Task: estimate the Eliashberg theory (on r²SCAN's linear response, with PBEsol's spin-orbit correction) result for Os1 Ta8 (space group R-3) (spin-orbit: if heavy).
Answer: T_c (isotropic Migdal–Eliashberg) 2.3 K, anisotropic Eliashberg T_c (r2SCAN, with any spin-orbit correction) 2.4 K, electron-phonon coupling strength 0.60, Allen-Dynes logarithmic average frequency ω_ln (r2SCAN, any SOC correction included) 14.0 meV, Sommerfeld constant from r2SCAN with any spin-orbit coupling correction included 32.76 mJ/(mol K²) and clean-limit London penetration depth (r2SCAN, with any spin-orbit correction) 48 nm

Task: estimate the DFT (r2SCAN) result for Ge1 In1 O3 (space group P-31m).
Answer: magnetic moment per atom 0.00 μB/atom